Computed values

| Crystal | Space group | Case | Theory | Remark | ΔE_sub [eV] |
|---|---|---|---|---|---|
| TiIn₂MgN₄ | P-6m2 | germanium substitutional on indium, on 1 of 8 sublattice sites | PBEsol | - | -0.63 |
| RuTiTe | F-43m | selenium substitutional on tellurium, on 1 of 8 sublattice sites | PBEsol | - | 0.20 |
| Sr3Sc2Cu2O5S2 | I4/mmm | Se substituting for S, 1 in 4 | SevenNet-0 (machine-learned potential) | - | 0.08 |
| ordered Ba₀.₅Sr₀.₅TiO₃ | P4mm | sodium substitutional on strontium, on 1 of 4 sublattice sites | PBE | - | 4.39 |
| NbZr₂HfN₄ | P-6m2 | oxygen substitutional on nitrogen (next to 3 Nb and 3 Zr), on 1 of 16 sublattice sites | MACE-MPA-0 (machine-learned potential) | - | -1.04 |
| ordered Sn₀.₇₅Ge₀.₂₅O₂ | P2 | indium substitutional on tin (site 2 of 3), on 1 of 6 sublattice sites | PBEsol | - | 2.40 |
| C15 Laves phase Pd₂Ba | Fd-3m | silver substitutional on palladium, on 1 of 16 sublattice sites | PBE | doubtful: it includes the strain energy of another functional's geometry | 0.71 |
| ordered W₀.₅Mo₀.₅O₃ | P4cc | tantalum substitutional on molybdenum, on 1 of 4 sublattice sites | r2SCAN | doubtful: it includes the strain energy of another functional's geometry | -1.24 |
| CoFeSi₄ | R-3m | gallium substitutional on iron, on 1 of 4 sublattice sites | PBE | doubtful | 1.45 |
| ordered CdGe₀.₅Si₀.₅O₃ | R3 | gallium substitutional on silicon, on 1 of 4 sublattice sites | PET-OMat-S (machine-learned potential) | - | 3.29 |
| ordered Si₀.₅Ge₀.₂₅Sn₀.₂₅ | R3m | gallium substitutional on tin, on 1 of 7 sublattice sites | LDA | doubtful: it includes the strain energy of another functional's geometry | -0.35 |
| ordered MgS₀.₅Se₀.₅ | P-4m2 | phosphorus substitutional on selenium, on 1 of 8 sublattice sites | PBEsol | - | 3.07 |
| SrTiO3 | P4/mmm | La substituting for Sr, under +1% of biaxial strain in the (001) plane, 1 in 6 | PBE | - | -1.01 |
| Ge5HfN8 | I-4 | Al substituting for Ge (site 2 of 2), 1 in 10 | PET-OMat-S (machine-learned potential) | - | -1.86 |
| Sc3TiN4 | Pm-3m | Pb substituting for Ti, 1 in 4 | PBE | - | 6.28 |
| NiIr₂RuSi₈ | Cmmm | gallium substitutional on iridium, on 1 of 4 sublattice sites | r2SCAN+rVV10 | - | 2.50 |